| Compound | Case | Theory | Remark | Energy of the separated products relative to the separated reactants [eV] |
|---|---|---|---|---|
| slab of Si(111) whose top-layer atoms are each capped with one F | etch step (*Si)SiF3 + HCl(g) → *SiH + SiClF3(g) (HCl breaking the last Si-Si back bond; once the site has reacted with 2 F2), 1.15 nm² supercell | r2SCAN+rVV10 | not checked against measurements; an adsorbed atom starts beneath the surface; may include the relief of strain in an etched pit; other bonds change too; the product probably lies well above its usual form | -0.63 |